Crystal, System, Method, Remark, Initial-state Zn 1s binding-energy shift (relative to its element's mean in the defect-free film) [eV], Initial-state Zn 1s binding-energy shift (relative to the same atom without the defect) [eV]
am-InGaZnO4, "Zn atom (bonded to 3 O and 1 H; to 4 O without the defect; 1.75 Å from the defect) at an O vacancy holding one H (charge -1; as H on metal; the missing O was bonded to 1 In and 3 Zn; nearest metals Zn at 1.7 Å, Zn at 1.9 Å, Zn at 2.6 Å, In at 3.1 Å and Ga at 3.3 Å)", r2SCAN, "not checked against measurements; a learned potential made the glass; metals trap two of the electrons, and in HSE06 such forms are almost never as stable as charge +1; without the cell's charged background, about 0.2 eV higher per unit of positive charge; with the core hole its sign may differ", 0.44, 0.49
amorphous In-Ga-Zn oxide (In:Ga:Zn = 1:3:6), "Zn atom (bonded to 5 O; 3.28 Å from the defect) at an O vacancy holding two H (charge 0; as two H on metals; the missing O was bonded to 1 In, 1 Ga and 1 Zn; nearest metals Ga at 2.2 Å, Zn at 2.2 Å, In at 2.3 Å, Zn at 3.3 Å and Zn at 3.5 Å)", r2SCAN, not checked against measurements; a learned potential made the glass; with the core hole its sign may differ, -0.02, -0.12